Computed values

With DFT-PBEsol, we obtain for orthorhombic Ag<sub>2</sub>CaGeS<sub>4</sub> (space group I222) a G<sub>H</sub> of 12.23 GPa, a Hill Young's modulus E<sub>H</sub> of 33.87 GPa, a polycrystalline Poisson's ratio ν (Hill average) of 0.384, a longitudinal sound velocity v<sub>l</sub> (polycrystalline) of 3.792 km s⁻¹, a transverse elastic wave velocity in the polycrystal of 1.645 km s⁻¹ and an elastic-constant Debye temperature T<sub>D</sub> of 200.6 K.

Calculations on tetragonal AlZn<sub>2</sub>MgCa (space group I-4m2) with MACE-MPA-0 (machine-learned potential) yield a bulk elastic modulus of 49 GPa.